DFT results

Within PBEsol ΔSCF on r²SCAN+rVV10 geometries, a surface Ir atom (bonded to 9 Ir, and to N of the adsorbate; 0.2 Å above the adsorbate-free surface's top heavy atom) beside reacted Co(CO)3(NO) (split into C2CoNO3 (on Ir) and CO (on Ir)) on bare (111)-oriented iridium surface (coverage 0.98 × 10¹⁴ cm⁻²) (remark: its lab check passed, but had no case like this; other products may be lower) is found to have an Ir 4f7/2 binding energy (referenced to the Fermi level, calibrated to one measured line) of 60.85 eV and a XPS chemical shift of Ir 4f7/2 from the substrate component of 0.04 eV.